First-principles data

## TiMoSi6C8 (R3m, No. 160), at 20 GPa
GGA-PBEsol results
DOS within ~0.4 eV of E_F: 0.139 states/eV per atom